{"formula": "Y2O2(CN2)", "sg": "Fmmm", "case": "(001) face", "xc": "r2SCAN meta-GGA", "surface energy γ [J m⁻²]": 0.8}
{"formula": "LuCoC", "sg": "P4/mmm", "case": "(211) face", "xc": "r2SCAN meta-GGA", "surface energy γ [J m⁻²]": 2.0}
{"formula": "SrCdI4", "sg": "Cmcm", "case": "(130) surface", "xc": "r2SCAN+rVV10", "remark": "perhaps lowered by a distortion", "surface energy γ [J m⁻²]": 0.2}
{"formula": "Be5B12", "sg": "R3m", "case": "(12-32) face", "xc": "r2SCAN meta-GGA", "surface energy γ [J m⁻²]": 1.7}
{"formula": "CrTi2N4", "sg": "Fd-3m", "case": "(210) face", "xc": "r2SCAN meta-GGA", "surface energy γ [J m⁻²]": 1.4}
{"formula": "VAs", "sg": "P6_3/mmc", "case": "(010) face", "xc": "r2SCAN+rVV10", "surface energy γ [J m⁻²]": 1.6}
{"formula": "Mn3Al", "sg": "I4/mmm", "case": "(100) face", "xc": "r2SCAN meta-GGA", "surface energy γ [J m⁻²]": 1.9}
{"formula": "CrBe4H4", "sg": "I4/mmm", "case": "(110) face, non-spin-polarized", "xc": "DFT (PBEsol)", "remark": "perhaps lowered by a distortion", "surface energy γ [J m⁻²]": 0.5}
{"formula": "Pb2Ta2O7", "sg": "Ima2", "case": "(001) face", "xc": "r2SCAN meta-GGA", "surface energy γ [J m⁻²]": 1.0}
{"formula": "Rb3AsTeS3", "sg": "Pnma", "case": "(010) face", "xc": "r2SCAN meta-GGA", "surface energy γ [J m⁻²]": 0.2}
{"formula": "Ni9Ge", "sg": "P4/m", "case": "(100) face", "xc": "r2SCAN meta-GGA", "surface energy γ [J m⁻²]": 2.2}
{"formula": "Mn22RuB6", "sg": "Cm", "case": "(021) face", "xc": "r2SCAN meta-GGA", "surface energy γ [J m⁻²]": 2.2}